First-principles data

At the rev-vdW-DF2 level, the band of the Si-O stretch of OH bonded to Hf and Si (one mode per cell) at the reacting site before the step O-HfI3* + H2S → O-HfI2(SH)* + HI (earlier: HfI4 binds at O-H and loses I as HI) on OH-terminated α-cristobalite SiO$_2$(101) with 4.9 single Si-OH groups per nm² (1.6 nm² per periodic cell) (remark: not checked against measurements; less sure, as it couples to atoms that were held) shows an infrared intensity I$_⊥$ (per cell, field perpendicular to the surface plane) of 48 km/mol.